compound; symmetry; experimental value; theory; result
clinoenstatite-type magnesium metagermanate; -; MgGeO3 (phase not stated): formation enthalpy = -1208.3 kJ/mol (298 K); hybrid DFT (HSE06); formation enthalpy -2.2 eV atom⁻¹
Li₄Al₃Sb₂Te₂I₃; I4̄m2, tetragonal; -; DFT (r2SCAN); r2SCAN high-frequency relative permittivity 5.29